Computed values

Formula & Symmetry & Theory & L* & Colour parameter a* & CIELAB yellow-blue coordinate b* & Chroma in the CIE L*a*b* colour space \\
\hline
Ba$_2$Ag$_4$InGa$_3$ & P$\bar{4}$m2 & r2SCAN & 86 & -4 & 7 & 8 \\